ZrSnS<sub>2</sub>TeSe (space group No. 6), (1,1) superlattice
functional: r2SCAN+D3(BJ)
D<sub>calc</sub>: 5.077 g cm⁻³
average nearest-neighbor distance ⟨d<sub>NN</sub>⟩: 2.625 angstrom
a: 6.696 angstrom
b: 3.753 angstrom
c lattice constant: 12.51 angstrom
conventional unit-cell parameter β: 90.12 degrees